Compound  Case  Method  Remark  Result
cristobalite (α) SiO2(101) holding 4.9 OCH3 per nm²  recoil ejection of O from the surface, one trajectory with 12.02 eV imparted along the outward normal to O lying 3.31 Å below the uppermost atom and held to the surface by 2 O-Si bonds, 1.63 nm² surface cell at 0 K  r2SCAN molecular dynamics  -  restoring force on O at 75.94 fs 0.12 eV/Å; restoring force on O at 96.94 fs 0.07 eV/Å; restoring force on O at 119.44 fs 0.03 eV/Å; restoring force on O at 140.44 fs 0.03 eV/Å
amorphous Ga-Zn-O with Ga:Zn = 5:1  Ga atom (bonded to 4 O; 2.72 Å from the defect) at interstitial H (charge -1; as H on metal; nearest metals Ga at 1.5 Å, Ga at 2.7 Å, Ga at 2.8 Å, Ga at 3.2 Å and Zn at 3.4 Å)  DFT-r2SCAN  not checked against measurements; a learned potential made the glass; usually not the lowest form at this charge; without the cell's charged background, about 0.2 eV higher per unit of positive charge; with the core hole its sign may differ  initial-state gallium 1s core-electron binding energy minus its mean value in the film without defects -0.17 eV; ΔEB(Ga 1s, initial state) with respect to the same site in the defect-free cell 0.13 eV
zinc-blende SiC (3C, F-43m) containing 7.6×10²⁰ Be atoms/cm³ in place of 1.56% of the Si atoms  neutral dopant in a 3m configuration, repeated periodically, cell clamped at the dopant-free r2SCAN lattice, SO coupling ignored  LAK on r2SCAN geometries  the same calculation in HSE06 missed its lab check; another form is close in energy, and other methods may prefer it  rigid-band optical mass of the undoped host at the same hole density 0.692 mₑ; ħω_p (unscreened, undoped host in the RBA, equal hole density) 1.23 eV
Ru(0001), with a full layer of H in fcc hollows  Si atom (bonded to 2 H and 2 N, and to 2 Ru of the surface) of intact adsorbed SiH2(NHtBu)2, coverage 0.63 per nm²  r2SCAN on r2SCAN+rVV10 geometries  at best metastable, as a reacted form is lower  Bader atomic charge q(Si) in the electronic ground state 2.51 e; Si Bader charge (core-hole state, incl. hole charge) 1.77 e; Bader electron gain ΔN of the adsorbate in response to core ionization (overestimates the transferred charge) 0.97